crystal & space group & case & method & result \\
\hline
CsKGeS$_3$ & #12 & - & r2SCAN+rVV10 & density 3.12 g/cm3; energy relative to competing phases 0 meV/atom; cohesive energy per atom 3.64 eV per atom \\
TlY$_{17}$Ir$_6$O$_{36}$ & #1 & - & r²SCAN & density 6.93 g/cm3; energy relative to competing phases 86 meV/atom; cohesive energy per atom 6.54 eV per atom \\
PF$_5$ & #194 & - & HSE06 & calculated E$_g$ (direct) 10.11 eV \\
Ca$_4$Fe$_9$O$_{17}$ & #5 & - & r²SCAN & E$_f$ -2.1 eV per atom \\
BaInAlTe$_4$ & #125 & - & r2SCAN+rVV10 & magnetization M 0.0 μB per atom \\
Ge$_2$SeS & #26 & - & r2SCAN+D4 & bulk modulus K 27 GPa \\
Nb$_{36}$MnSi$_{23}$ & #25 & spin-restricted & r²SCAN & volume per atom 16 Å³ per atom \\
LiNpSb2 & P4/nmm & - & r2SCAN+rVV10 & density 8.11 g/cm3; energy relative to competing phases -17 meV/atom; cohesive energy per atom 3.81 eV per atom; density of states at the Fermi level 0.23 per eV per atom \\